theta-aluminum(III) oxide, V_{Al}, charge +2, spin 3/2, on the Al site with 4 O at a mean 1.77 Å, about C1 symmetry, nucleus: Al with 6 O at 1.78 to 2.10 Å, part of the defect, 3.49 Å from the atom with the most spin
functional: HSE06
remark: a lower, rearranged state exists; the state is in doubt; the ground state is unsure; the isotropic part lacks core polarization
²⁷Al Fermi contact coupling A_iso: -11.0 MHz
²⁷Al dipolar hyperfine coupling b (A∥ = a_iso + 2b): 0.47 MHz